Q: What does r2SCAN molecular dynamics give for one impact of a neutral 25 eV Kr atom on Cl-terminated Si(100)-(2×1) (one Cl per dimer atom) (impinging along the normal, aimed 0.1 Å from the highest Si, with the line 0.75 Å from an Cl atom 1.9 Å over the top and 0.10 Å from an Si atom in the top level, surface at 0 K, depths below the host's highest atom (above it negative)) (remark: one trajectory, not a mean)?
A: The substrate kinetic energy Ek at 1.3 fs is 0.00 eV, the substrate kinetic energy Ek at 9.8 fs is 0.00 eV, the substrate kinetic energy Ek at 18.5 fs is 0.02 eV, the substrate kinetic energy Ek at 27.4 fs is 0.72 eV, the substrate kinetic energy Ek at 33.6 fs is 3.76 eV and the substrate kinetic energy Ek at 40.3 fs is 9.76 eV.

Q: What does r2SCAN molecular dynamics give for one impact of a neutral 50 eV Xe atom on HfO2(-111) (monoclinic, fluorinated, 18.3 F/nm²) (target at 0 K, bombarded at normal incidence, line of incidence 1.14 Å from F (1.0 Å above the surface) and 1.30 Å from Hf (0.5 Å deep), depth zero at the highest host atom, negative on the vacuum side) (remark: one trajectory, not a mean)?
A: The substrate kinetic energy Ek at 1.3 fs is 0.00 eV, the substrate kinetic energy Ek at 8.9 fs is 0.00 eV, the substrate kinetic energy Ek at 16.5 fs is 0.03 eV, the substrate kinetic energy Ek at 24.3 fs is 0.89 eV, the substrate kinetic energy Ek at 32.6 fs is 5.13 eV and the substrate kinetic energy Ek at 41.6 fs is 5.78 eV.

Q: What does r2SCAN molecular dynamics give for one impact of a neutral 75 eV Ar atom on bare Mo(110) (incident along the normal, aimed at a point 0.1 Å from the highest Mo atom, on a line that passes 0.10 Å from Mo at the top and 1.47 Å from Mo 2.1 Å below the top, slab at 0 K, depths below the host's highest atom, negative above it) (remark: one trajectory, not a mean)?
A: The substrate kinetic energy Ek at 0.7 fs is 0.00 eV, the substrate kinetic energy Ek at 4.1 fs is 0.00 eV, the substrate kinetic energy Ek at 7.5 fs is 0.00 eV, the substrate kinetic energy Ek at 10.9 fs is 0.00 eV, the substrate kinetic energy Ek at 14.5 fs is 0.25 eV and the substrate kinetic energy Ek at 17.8 fs is 11.95 eV.

Task: estimate the r2SCAN molecular dynamics result for one impact of a neutral 25 eV H atom on rearranged form of amorphous Si3N4 with F and NH (incident along the normal, aimed at a point 0.1 Å from the highest Si atom, on a line that passes 0.69 Å from F 0.6 Å above the top and 0.10 Å from Si 0.8 Å below the top, slab at 0 K, depths below the host's highest atom, negative above it) (remark: one trajectory, not a mean; a learned potential made the glass).
Answer: substrate kinetic energy Ek at 6.1 fs 0.78 eV, substrate kinetic energy Ek at 7.1 fs 1.11 eV, substrate kinetic energy Ek at 9.1 fs 1.05 eV, substrate kinetic energy Ek at 11.8 fs 1.40 eV, substrate kinetic energy Ek at 14.9 fs 2.34 eV and substrate kinetic energy Ek at 16.9 fs 1.88 eV